NbOF3 (Cc) by DFT-r2SCAN → largest coupling of a longitudinal thickness vibration 6.0 %, largest longitudinal piezoelectric strain coefficient 25.9 pC/N, largest longitudinal piezoelectric stress coefficient 0.78 C/m², largest transverse coefficient e31,f of a clamped film 0.79 C/m², largest longitudinal piezoelectric voltage coefficient 424.4 mV m/N, largest harvesting figure e31,f²/ε 12.2 GPa
trigonal YAlN$_2$ (P3$_1$21) by DFT-r2SCAN → largest coupling of a longitudinal thickness vibration 2.6 %, largest longitudinal piezoelectric strain coefficient 6.3 pC/N, largest longitudinal piezoelectric stress coefficient 1.10 C/m², largest transverse coefficient e31,f of a clamped film 1.60 C/m², largest longitudinal piezoelectric voltage coefficient 37.8 mV m/N, largest harvesting figure e31,f²/ε 16.5 GPa
NaBa4Ga2B8O18Br3 (P42nm) by DFT-r2SCAN → largest coupling of a longitudinal thickness vibration 1.5 %, largest longitudinal piezoelectric strain coefficient 2.8 pC/N, largest longitudinal piezoelectric stress coefficient 0.37 C/m², largest transverse coefficient e31,f of a clamped film 0.18 C/m², largest longitudinal piezoelectric voltage coefficient 44.4 mV m/N, largest harvesting figure e31,f²/ε 0.5 GPa
tetragonal LaAlN$_2$ (I$\bar{4}$2d) by DFT-r2SCAN → largest coupling of a longitudinal thickness vibration 1.4 %, largest longitudinal piezoelectric strain coefficient 7.7 pC/N, largest longitudinal piezoelectric stress coefficient 0.84 C/m², largest transverse coefficient e31,f of a clamped film 1.54 C/m², largest longitudinal piezoelectric voltage coefficient 31.4 mV m/N, largest harvesting figure e31,f²/ε 10.2 GPa
monoclinic gallium vanadate (Pc) by DFT-r2SCAN → largest coupling of a longitudinal thickness vibration 9.6 %, largest longitudinal piezoelectric stress coefficient 0.39 C/m², largest transverse coefficient e31,f of a clamped film 0.32 C/m², largest harvesting figure e31,f²/ε 2.0 GPa, largest coupling of a shear thickness vibration 11.2 %
tetragonal Mg$_3$CdTe$_4$ (P$\bar{4}$m2) by r²SCAN+rVV10 → largest coupling of a longitudinal thickness vibration 0.5 %, largest longitudinal piezoelectric strain coefficient 4.2 pC/N, largest longitudinal piezoelectric stress coefficient 0.16 C/m², largest transverse coefficient e31,f of a clamped film 0.15 C/m², largest longitudinal piezoelectric voltage coefficient 58.9 mV m/N, largest harvesting figure e31,f²/ε 0.3 GPa
tetragonal trisodium phosphate (I$\bar{4}$2m) by DFT-r2SCAN → largest coupling of a longitudinal thickness vibration 7.2 %, largest longitudinal piezoelectric strain coefficient 10.0 pC/N, largest longitudinal piezoelectric stress coefficient 0.57 C/m², largest transverse coefficient e31,f of a clamped film 0.57 C/m², largest longitudinal piezoelectric voltage coefficient 197.6 mV m/N, largest harvesting figure e31,f²/ε 7.1 GPa
2H-aluminum nitride by DFT-r2SCAN → largest coupling of a longitudinal thickness vibration 6.8 %, largest longitudinal piezoelectric strain coefficient 5.0 pC/N, largest longitudinal piezoelectric stress coefficient 1.50 C/m², largest transverse coefficient e31,f of a clamped film 1.00 C/m², largest longitudinal piezoelectric voltage coefficient 55.5 mV m/N, largest harvesting figure e31,f²/ε 11.6 GPa
monoclinic vanadium dioxyfluoride (Cc) by DFT-r2SCAN → largest coupling of a longitudinal thickness vibration 50.0 %, largest longitudinal piezoelectric strain coefficient 45.8 pC/N, largest longitudinal piezoelectric stress coefficient 2.15 C/m², largest transverse coefficient e31,f of a clamped film 2.52 C/m², largest longitudinal piezoelectric voltage coefficient 295.4 mV m/N, largest harvesting figure e31,f²/ε 13.4 GPa
orthorhombic NaMg$_2$AlSe$_4$ (Pmn2$_1$) by DFT-r2SCAN → largest coupling of a longitudinal thickness vibration 4.9 %, largest longitudinal piezoelectric strain coefficient 13.4 pC/N, largest longitudinal piezoelectric stress coefficient 0.44 C/m², largest transverse coefficient e31,f of a clamped film 0.47 C/m², largest longitudinal piezoelectric voltage coefficient 191.3 mV m/N, largest harvesting figure e31,f²/ε 3.4 GPa
monoclinic LiGa$_2$TaN$_4$ (Pc) by DFT-r2SCAN → largest coupling of a longitudinal thickness vibration 3.3 %, largest longitudinal piezoelectric strain coefficient 5.8 pC/N, largest longitudinal piezoelectric stress coefficient 0.88 C/m², largest transverse coefficient e31,f of a clamped film 0.66 C/m², largest longitudinal piezoelectric voltage coefficient 52.7 mV m/N, largest harvesting figure e31,f²/ε 4.1 GPa
Li2ThWN4 (Pc) by DFT-r2SCAN → largest coupling of a longitudinal thickness vibration 33.8 %, largest longitudinal piezoelectric strain coefficient 76.5 pC/N, largest longitudinal piezoelectric stress coefficient 2.21 C/m², largest transverse coefficient e31,f of a clamped film 2.12 C/m², largest harvesting figure e31,f²/ε 23.1 GPa, hydrostatic piezoelectric coefficient 25.0 pC/N
perovskite yttrium orthoferrite by a symmetry test for piezoelectricity → largest coupling of a longitudinal thickness vibration 0.0 %, largest longitudinal piezoelectric strain coefficient 0.0 pC/N, size of the longitudinal piezoelectric coefficient d along c 0.0 pC/N, largest longitudinal piezoelectric stress coefficient 0.00 C/m², largest transverse coefficient e31,f of a clamped film 0.00 C/m², largest longitudinal piezoelectric voltage coefficient 0.0 mV m/N
Ca2Ga2O5 (Ima2) by DFT-r2SCAN → largest coupling of a longitudinal thickness vibration 2.2 %, largest longitudinal piezoelectric strain coefficient 6.1 pC/N, largest longitudinal piezoelectric stress coefficient 0.92 C/m², largest transverse coefficient e31,f of a clamped film 1.04 C/m², largest longitudinal piezoelectric voltage coefficient 38.2 mV m/N, largest harvesting figure e31,f²/ε 7.0 GPa